{"formula": "Pd3NiAu2", "sg": "P4/mmm", "xc": "EAM (force field)", "elastic stiffness constant C44 [GPa]": 61.00, "Poisson's ratio (Voigt–Reuss–Hill average)": 0.393, "polycrystalline longitudinal elastic wave velocity vl [km/s]": 3.949, "transverse wave speed cT in a polycrystalline solid [km/s]": 1.661, "elastic Debye temperature θD [K]": 226.8}